{"compound": "Co4PtAl5", "space_group": "P4/mmm", "system": "+3.38% shear strain between [110] and [001]", "method": "MACE-MPA-0 (machine-learned potential)", "remark": "without LO-TO splitting", "highest zone-center phonon [cm-1]": 367}
{"compound": "In5AlAs3Bi3", "space_group": "P3m1", "method": "N12", "remark": "without LO-TO splitting", "highest zone-center phonon [cm-1]": 331}